DFT results

crystal, theory, remark, nearest Co neighbor distance in the transition-state geometry of the most favorable hop [Å], elevation above the unadsorbed surface's outermost atom at the activated state of the easiest hop [Å], Bader charge at the transition state of the lowest-barrier hop [e], absolute Hirshfeld spin moment of the adatom at the saddle point of the easiest hop [μB]
single Cu adatom on the Al(111) surface whose outermost layer is one-quarter Co, PBEsol, the clean slab's structure differs between functionals; the added element's arrangement is assumed, 2.31, 0.97, -0.69, 0.00